DFT results

Within rev-vdW-DF2, CH<sub>3</sub>Br adsorbed on the N-terminated (10-11) surface of ε-TaN is found to have a smallest bond length between Br of the adsorbate and Ta of the surface of 2.63 Å, a carbon–hydrogen bond length in the adsorbate of 1.09 Å and a carbon–bromine bond length in the adsorbate of 2.09 Å.